{"formula": "LiYPaSe4", "sg": "Imma", "xc": "r²SCAN+rVV10 shifted to the HSE06 gap", "refractive index at long wavelengths": 2.31, "electronic permittivity": 5.31, "refractive index at 589 nm": 2.48, "birefringence at long wavelengths": 0.058, "birefringence at 589 nm": 0.032, "onset of direct absorption at 1 per μm [eV]": 2.14}